DFT results

Ti(OEt)4 adsorbed on hydroxylated α-Al2O3(0001), with 15.3 bridging OH per nm², coverage 0.73 per nm², intact
functional: r2SCAN+rVV10
shortest interfacial Ti-O bond, adsorbate Ti to substrate O: 2.25 angstrom
shortest O-H···O hydrogen bond length, from surface H to acceptor O: 1.77 angstrom
largest change in Ti–O bond distance upon adsorption: 0.066 angstrom
largest change in C–O bond distance upon adsorption: 0.013 angstrom

Ti(NMe2)4 adsorbed on Mo(110), with half a layer of O in threefold hollows (2×1), coverage 0.89 per nm², intact
functional: rev-vdW-DF2
remark: at best metastable, as a reacted form is lower in r2SCAN+rVV10
shortest interfacial Ti-O bond, adsorbate Ti to substrate O: 2.08 angstrom